Computed values

crystal  symmetry  case  method  remark  result
NbTaO4  Cmmm  -  PBE+U  -  electronic density of states near the Fermi level (within about 0.2 eV) 0.506 states/eV per atom
CdGa2SnO6  No. 187  under 9 GPa pressure  LDA  -  electronic density of states near the Fermi level (within about 0.2 eV) 0.100 states/eV per atom
B2 TiRu  Pm-3m  +1.6% biaxial strain in the (110) plane, other dimensions held  PBE  -  electronic density of states near the Fermi level (within about 0.2 eV) 0.278 states/eV per atom; average Fermi velocity 6.063 10⁵ m/s; strain energy 10.88 meV/atom; avg. in-plane stress (+ = tension) 7.243 GPa
WReS3Se  No. 156  -  LDA  -  electronic density of states near the Fermi level (within about 0.2 eV) 0.507 states/eV per atom; spin polarisation near the Fermi level 11.07 %; maximum local spin moment 0.399 μB
hcp copper  No. 194  (11-20) in-plane biaxial strain of +2.4%  PBE  -  electronic density of states near the Fermi level (within about 0.2 eV) 0.329 states/eV per atom; average Fermi velocity 9.595 10⁵ m/s; avg. in-plane stress (+ = tension) 4.723 GPa
HfMoS4  C2/m  -  rev-vdW-DF2  -  electronic density of states near the Fermi level (within about 0.2 eV) 0.594 states/eV per atom
SrV2As2  No. 164  -  PBE  -  electronic density of states near the Fermi level (within about 0.2 eV) 0.496 states/eV per atom
L12 La3In  Pm-3m  +2% biaxial strain in the (110) plane  RPBE  -  electronic density of states near the Fermi level (within about 0.2 eV) 1.545 states/eV per atom; strain energy 4.836 meV/atom; avg. in-plane stress (+ = tension) 1.198 GPa
Zr2Fe  No. 140  +0.5% strain applied along the [100] axis  LDA  -  electronic density of states near the Fermi level (within about 0.2 eV) 1.011 states/eV per atom
CoNbO4  No. 65  -  PBE  -  electronic density of states near the Fermi level (within about 0.2 eV) 0.341 states/eV per atom
MoW2NbC4  Pmm2  at 5 GPa  PBEsol  -  electronic density of states near the Fermi level (within about 0.2 eV) 0.356 states/eV per atom
PbRuP2  No. 160  -  PBE  -  electronic density of states near the Fermi level (within about 0.2 eV) 0.675 states/eV per atom; average Fermi velocity 4.487 10⁵ m/s
PtCo2NiB2  No. 8  lattice parameters set to MnCo2NiB2 values  BLYP  -  electronic density of states near the Fermi level (within about 0.2 eV) 0.694 states/eV per atom; spin polarisation near the Fermi level 4.58 %; maximum local spin moment 0.511 μB
TiPdSi2  No. 123  -  r2SCAN  -  electronic density of states near the Fermi level (within about 0.2 eV) 0.465 states/eV per atom; average Fermi velocity 4.693 10⁵ m/s
SnSi2CGe2  No. 8  strained +1.12% in shear between [001] and [010]  PBE  -  electronic density of states near the Fermi level (within about 0.2 eV) 0.171 states/eV per atom; strain energy 0.501 meV/atom; shear stress component 0.730 GPa
In4GaAs2Bi3  No. 119  -  r2SCAN  doubtful  electronic density of states near the Fermi level (within about 0.2 eV) 0.064 states/eV per atom